First-principles data

According to DFT (r2SCAN), N on P's site in zinc-blende InP (space group F-43m) (neutral) has a distance between N and its 4 nearest In neighbours of 2.26 Å and a N–In stretching force constant for the 4 nearest In neighbors of 4.8 eV/Å².